Computed values

| Compound | Symmetry | System | Theory | Remark | Result |
|---|---|---|---|---|---|
| In8PAs6Sb | Fmm2 | - | Hartree-Fock+SOC | - | computed maximum bandgap in the neighbourhood of the Fermi energy 5.838 eV; computed gap between the highest occupied and lowest unoccupied levels 5.838 eV |
| YHfGe | P4/nmm | Sc at the Hf position, site fraction 1/8 | DFT (r2SCAN) | - | a 4.178 angstrom; lattice parameter c 7.851 angstrom; average distance from the dopant site to its 8 nearest neighbors 2.941 angstrom; relative change in volume per atom 0.090 % |
| SrRh6As4 | P-6m2 | Si at the As position (9-fold site), site fraction 1/12 | hybrid DFT (HSE06) | - | electronic DOS in a window of about ±0.4 eV centered on the Fermi energy 0.344 states/eV per atom |
| TiFeCuAl | F-43m | (110) surface, 16.6 Å film | PET-OMat-S (machine-learned potential) | - | surface formation energy 1.81 J/m^2 |
| MgCd2SeTe2 | P3m1 | Sb at the Te position (site 4 of 4), site fraction 1/12 | HSE12 | doubtful: the run may have ended in a false, metastable or unconverged electronic or spin state | computed maximum bandgap in the neighbourhood of the Fermi energy 1.159 eV; total magnetization of the cell 0.000 μ_B; largest local spin magnetic moment μ_spin 0.000 μ_B |
| MgPtNiAl | F-43m | neutral antisite Al on the Ni sublattice, periodic cell with 32 atoms | hybrid DFT (HSE06) | - | electronic DOS in a window of about ±0.4 eV centered on the Fermi energy 0.340 states/eV per atom |
| BaAgSi | P2_13 | La at the Ba position, site fraction 1/8 | OFR2 | - | electronic DOS in a window of about ±0.4 eV centered on the Fermi energy 0.489 states/eV per atom |
| MnFe3Pt4Ni8 | Pmm2 | - | MACE-MPA-0 (machine-learned potential) | - | G_VRH 93.36 GPa; Hill-averaged Young's modulus 243.4 GPa; Voigt-Reuss-Hill Poisson ratio ν_VRH 0.303 |
| ordered Mg0.5Zn0.5Al2O4 | Amm2 | - | DFT (PBEsol) | - | me* 0.38 m_e |
| Ag2GeTe3 | Cmc2_1 | (010)-oriented surface, 3.8 Å thin film | hybrid DFT (HSE06) | - | mean nearest-neighbour (NN) spacing 2.583 angstrom; film thickness (nucleus to nucleus) 2.088 angstrom; shortest interatomic distance d_min 2.494 angstrom |
| ZnWO4 | P2/c | Sc substituting for Zn, 25% Sc | r²SCAN+D3(BJ)-ATM | - | total magnetization of the cell 1 μ_B; largest local spin magnetic moment μ_spin 0.210 μ_B |
| CsGeO6I | P312 | neutral H interstitial, 27-atom cell | DFT (PBEsol) | - | total magnetization of the cell 1 μ_B; largest local spin magnetic moment μ_spin 0.164 μ_B |
| ordered Sr0.5Ca0.5Si2 | I-4m2 | (100)-oriented surface, 10.8 Å thin film | optB86b-vdW | doubtful: it includes the strain energy of another functional's geometry | surface formation energy 0.98 J/m^2 |
| Sn2AsTe | R3m | (11-20)-oriented surface, 8.2 Å thin film | SCAN+rVV10 | - | E_vac − EF 4.35 eV |
| Ta9VGe6 | Amm2 | neutral missing Ta atom (next to 5 Ge, 8 Ta and 2 V), 32-atom simulation cell, with respect to the elemental phases | r²SCAN+SOC | doubtful: it includes the strain energy of another functional's geometry | formation energy E_f 1.95 eV |
| Pd5Zn2Si | Pbam | (100)-oriented surface, 5.4 Å thin film | HSE12s | - | E_vac − EF 4.30 eV |